Calculated properties

LDA predicts that a 2D sheet of PtAsF (uniaxial ΔL/L_0 = +1.5% along the in-plane direction orthogonal to a shortest lattice vector) has a lowest optical phonon at the zone centre (negative if imaginary) of 184.5 cm⁻¹.
SevenNet-0 (machine-learned potential) predicts that MgPb (P4/mmm) (remark: doubtful: it relaxed to a cell whose proportions differ from the given one's by over 8%) has a lowest optical phonon at the zone centre (negative if imaginary) of 105.0 cm⁻¹.
MACE-MPA-0 (machine-learned potential) predicts that a 2D sheet of InBiPBr (+4% equibiaxial in-plane strain) has a lowest optical phonon at the zone centre (negative if imaginary) of 45.64 cm⁻¹.
PBE predicts that orthorhombic Na2PtO2 (Immm) (uniaxially strained by +1.5% along [001], zero transverse strain) has a lowest optical phonon at the zone centre (negative if imaginary) of 113.2 cm⁻¹, a mean electronic relative permittivity of 4.427 and a long-wavelength refractive index (mean over directions) of 2.104.
PBE gives rhombohedral ordered AlSb0.5As0.5 (R3m) ((0001) in-plane biaxial strain of -0.8%) a lowest optical phonon at the zone centre (negative if imaginary) of 59.35 cm⁻¹.
PET-MAD-S 1.6 (machine-learned potential) gives Pt4Pd (R-3m) a lowest optical phonon at the zone centre (negative if imaginary) of 29.86 cm⁻¹.
non-SCC DFTB (tight binding) predicts that tetragonal silica (I41/amd) (uniaxial strain ε = -0.8% along [100]) has a lowest optical phonon at the zone centre (negative if imaginary) of 383.9 cm⁻¹.
PET-MAD-S 1.6 (machine-learned potential) gives monoclinic Hf2WTiO8 (C2/m) a lowest optical phonon at the zone centre (negative if imaginary) of -235.6 cm⁻¹.